First-principles data

GLLB-SC gives a Li<sub>6</sub>TeO<sub>6</sub>(10-11) slab (R-3) (5.0-Å-thick slab) a computed smallest direct gap of 5.445 eV.
DFT (PBE) predicts that Ga substituting for Si (next to 4 Ge) in GeSi2C2Sn (P3m1) (8.33% Ga) has a density of states within about 0.4 eV of the Fermi level of 0.136 states/eV per atom.
DFT-LDA predicts that the (110) surface of In2Si2O7 (C2/m) (15.4 Å film) has an ionization energy of 7.60 eV.
DFT (PBEsol) gives a neutral Sn vacancy in ordered Li<sub>2</sub>AuSi<sub>0.5</sub>Sn<sub>0.5</sub> (R3m) (32-atom host supercell, chemical potentials taken from the elemental phases) a formation energy of 1.34 eV.
DFT (PBEsol) gives a PtAu<sub>2</sub>Cu<sub>9</sub>(0001) slab (P-3m1) (6.4-Å-thick slab) a surface energy of 1.51 J/m2.
DFT (PBE) predicts that Cs<sub>2</sub>H<sub>6</sub>SnO<sub>6</sub> (R-3) has a static dielectric constant of 7.0.
PET-OMat-S (machine-learned potential) predicts that Co<sub>3</sub>Fe (Pm-3m) has a volume of 11.1 Å³/atom.
r2SCAN+SOC predicts that the (001) surface of InTe (Fm-3m) (9.4 Å film) has a surface energy of 0.25 J/m2.